| Formula | Space group | System | Functional | Remark | Result |
|---|---|---|---|---|---|
| pristine monoclinic ZrO2(-111) | - | C atom (in C3H5O2; bonded to 2 H and 2 C) of reacted EtCOOH (split into C3H5O2 (on Zr) and H (on O)), at a coverage of 0.75/nm² | HSE06 ΔSCF on r2SCAN+rVV10 geometries | not checked against measurements; other products may be lower | core-level C 1s binding-energy shift (relative to C bonded to 2 H and 2 C in gaseous EtCOOH) -1.07 eV |
| the third transition state in the aqueous cleavage of the W-N bond of WO2(OH)-NHWO2OH (a cluster model of the oxidised surface of a nitride of W) by HO2⁻ (keeping its O-O bond) | - | 3 further explicit waters, etchant at 1 mol/L, a path on which the metal first binds the new group; at this point: H transfer | ωB97M-V/SMD//B3LYP-D4 | - | W-N WBO (bond to leaving group) 0.43; partial charge on the central W from IAO population analysis 2.05 e; intrinsic atomic orbital (IAO) charge of the departing nitrogen -0.95 e |
| amorphous InGaO_x (In/Ga = 3/1) | - | O atom (bonded to 2 In and 2 Ga; 2.28 Å from the defect) at an O vacancy (charge +2; the missing O was bonded to 3 In and 1 Ga; nearest metals In at 2.2 Å, Ga at 2.2 Å, In at 2.3 Å, In at 2.5 Å and In at 3.3 Å) | r2SCAN meta-GGA | such values missed their lab check; a learned potential made the glass; the structure isn't a minimum in HSE06 | C_Q(¹⁷O) 2.20 MHz; EFG asymmetry parameter η 0.25 |
| a shorted capacitor of polar (Pca21) Hf0.5Zr0.5O2 (111) between Pt(111) electrodes | - | 6 cation planes thick, ordered alloy, fcc Pt strained to fit the film, abrupt single-domain model, polarization counted from cubic fluorite, with Al in place of all the outermost cations and 1/2 O removed for each outermost cation at its top interface, at the bottom electrode | PBEsol on r2SCAN+rVV10 geometries | the same calculation in r2SCAN+rVV10 missed its lab check; an electrode reconstructed; includes any change in the interface's bonding | switching-induced shift of the electron injection barrier (P away from minus toward the electrode) 0.10 eV |
| an O vacancy near the interface of Hf0.5Zr0.5O2/SiO2 on Si(001) | - | 0.1 Å into the amorphous SiO2 from interface 2, the first interface of SiO2 with Hf0.5Zr0.5O2 | HISS | one site in one model; the same calculation in HSE06 missed its lab check | defect level (+2/+1) above E_V of silicon 1.06 eV; defect level (+1/0) above E_V of silicon 1.31 eV |
| α-quartz silicon(IV) oxide | P3_221, trigonal | Ga–Mg defect pair (GaSi–MgSi), lowest-energy configuration for each charge state | DD-r2SCAN | depends on the cell's size; not checked against measurements | relaxation volume ΔV_rel of the -1 charge state, Fermi energy at the valence band edge 30.6 Å^3; relaxation volume (charge state -1, electron reservoir at the CBM) 9.9 Å^3; slope of defect formation energy vs. (001) biaxial tensile strain, charge state -1, Fermi level at VBM -192 meV/%; strain derivative of the defect formation energy for uniaxial stress along [100] (tensile strain positive), charge state -1, E_F at the VBM, minimum over defect orientations -113 meV/%; upper limit over orientations of the formation energy vs. tensile strain slope, uniaxial stress along [100], charge -1, Fermi energy at the valence band edge -24 meV/% |
| indium at the (11-24)[1-100] symmetric tilt grain boundary in hcp ruthenium | - | solute on the Ru site 2.6 Å away from the interface plane, boundary area of 0.65 nm² per solute atom | r2SCAN meta-GGA | this method missed its lab check | energy change on moving the solute from a substitutional site in bulk Ru to the segregation site 0.13 eV |
| rhenium | P6_3/mmc, hexagonal | suspended (0001)-oriented film, 1.34 nm in thickness,, 6-layer slab | r2SCAN meta-GGA | this method missed its lab check on elements' work functions | work function 4.97 eV |
| amorphous Ga-Zn oxide (Ga:Zn = 2:1) | - | Ga atom (bonded to 4 O; 3.38 Å from the defect) at an O vacancy (charge 0; the missing O was bonded to 2 Ga and 1 Zn; nearest metals Zn at 1.5 Å, Ga at 1.6 Å, Ga at 1.8 Å, Ga at 3.1 Å and Ga at 3.3 Å) | LAK on r2SCAN geometries | such values missed their lab check; a learned potential made the glass | quadrupole interaction constant C_Q of the ⁷¹Ga nucleus 12.8 MHz |
| threefold-coordinated Si atom with one dangling bond and three O neighbours, near the interface between SiO2 and Si(001) | - | 3.1 Å into the amorphous SiO2 from interface 1, total charge 0, reaction: Si• + H2O → Si-OH + H | HISS | one path at one site in one model; the bonds that change differ from those named; the released atom ends up bonded, not free; not checked against measurements | energy at the top of the minimum-energy path relative to the unreacted neutral dangling bond and isolated H2O 0.17 eV; final-state energy, E_FS, with the bare neutral dangling bond and H2O in the gas phase as the energy zero -1.64 eV |
| columbium | Im-3m, cubic | Y dissolved | PBEsol on r2SCAN geometries | the same calculation in r2SCAN missed its lab check on differences between solutes | activation energy for vacancy-mediated diffusion at equilibrium, referenced to the most stable site 2.85 eV |
| N2 adsorbed on Mo(110) precovered with 2.9 (CH3)3CN per nm² | - | 1.75 nm² cell | RPBE//rev-vdW-DF2 | the same calculation in rev-vdW-DF2 missed its lab check on clean surfaces | chemisorption or physisorption energy (negative if bound) -0.47 eV |
| ordered Hf0.5Zr0.5O2 | Pc, monoclinic | Sr-for-Hf substitution (SrHf), polar orthorhombic phase, Hf and Zr in alternate (001) planes, charge -1, spin 1/2, about C1 symmetry, nucleus: Hf with 7 O at 2.04 to 2.25 Å, 3.15 Å from the atom with the most spin | DD-PBE0 on HSE06 geometries | this charge is never the stable one; the isotropic part lacks core polarization | ¹⁷⁷Hf isotropic hyperfine parameter a_iso -6.01 MHz; ¹⁷⁷Hf anisotropic hyperfine parameter b (A∥ = a + 2b) -0.26 MHz |
| w-aluminium nitride | - | Mg–vacancy defect pair (MgAl–VN), charge +1, spin 1/2, about Cs symmetry, nucleus: Al with 4 N at 1.84 to 1.90 Å, 3.16 Å from the atom with the most spin | DD-PBE0 on HSE06 geometries | the isotropic part lacks core polarization | isotropic component of the aluminum-27 hyperfine interaction 6.14 MHz; ²⁷Al anisotropic hyperfine constant b (A∥ = a + 2b) 0.36 MHz |
| dipalladium silicide | P-62m, hexagonal | Nb-for-Si substitution (NbSi), most stable of the symmetry-inequivalent sites | optB86b-vdW on r2SCAN geometries | not checked against measurements | heat of solution of niobium (references: bulk Nb and bulk Si) 1.98 eV |
| α-Al2O3 | R-3c | Zn on Al's site next to a vacancy of Al, in its lowest form at each charge | HSE06 hybrid DFT | the pair may not be bound; not checked against measurements | relaxation volume ΔV_rel of the -3 charge state, Fermi energy at the valence band edge 12.4 Å^3; relaxation volume (charge state -3, electron reservoir at the CBM) -12.2 Å^3 |